First-principles data

formula	functional	remark	result
elementary step cyclo[CH2CH2CH2CH2CH]* → cyclo[CH2CH2CH2CHCH]* + H* on the Ru(10-15) surface	RPBE//rev-vdW-DF2	-	E_TS − E_IS, with the adsorbed reactant as initial state 0.10 eV
cleavage of hydrogen from surface-bound CH3N, with CH2N and H both staying adsorbed, on tetragonal WSi2(112) terminated by silicon	rev-vdW-DF2	not checked against measurements	reaction energy for separately adsorbed reactants and products 0.06 eV